Computed values

Compound & Theory & Remark & Result \\
\hline
a-Sc$_2$O$_3$–Ta$_2$O$_5$–HfO$_2$ (42.7 mol% Sc$_2$O$_3$, 28.2 mol% Ta$_2$O$_5$, 29.1 mol% HfO$_2$) & r2SCAN+rVV10 & a learned potential made the glass & mass density (ρ) 6.561 g/cc; elastic modulus 124 GPa; average cation coordination number 6.01; average bond length d$_{avg}$ 2.069 Å; energy of formation -3.51 eV atom⁻¹ \\
a-Ge$_{16}$Sb$_{23}$Se$_{61}$ (at.%) & r2SCAN+rVV10 & a learned potential made the glass & mass density (ρ) 4.723 g/cc; elastic modulus 18.4 GPa; average coordination number 2.60; average bond length d$_{avg}$ 2.521 Å; energy of formation -0.194 eV atom⁻¹ \\
a-HfO$_2$–Sc$_2$O$_3$ (85.1 mol% HfO$_2$, 14.9 mol% Sc$_2$O$_3$) & r2SCAN+rVV10 & a learned potential made the glass & mass density (ρ) 8.173 g/cc; elastic modulus 143 GPa; average cation coordination number 6.23; average bond length d$_{avg}$ 2.104 Å; energy of formation -3.75 eV atom⁻¹ \\
a-SiO$_2$–Al$_2$O$_3$ (82.4 mol% SiO$_2$, 17.6 mol% Al$_2$O$_3$) & r2SCAN+rVV10 & a learned potential made the glass & mass density (ρ) 2.410 g/cc; elastic modulus 78.0 GPa; average cation coordination number 4.02; average bond length d$_{avg}$ 1.657 Å; energy of formation -3.00 eV atom⁻¹ \\